compound & system & method & remark & Ga 2p core-level binding energy shift relative to the Ga average in the defect-free film [eV] \\
\hline
InGaZnO4 in a low-density amorphous state at 4.75 g/cm³ & Ga atom (with a share of the trapped electrons; neighbours O at 1.87, 1.88 and 1.89 Å; nearest metal In at 2.70 Å; 1.62 Å from the defect) at an O vacancy (charge 0; the missing O was bonded to 2 In and 1 Ga; nearest metals Ga at 1.6 Å, In at 1.8 Å, In at 2.4 Å, Ga at 3.4 Å and In at 3.6 Å) & LAK ΔSCF on r²SCAN geometries & not checked against measurements; a learned potential made the glass & -0.25 \\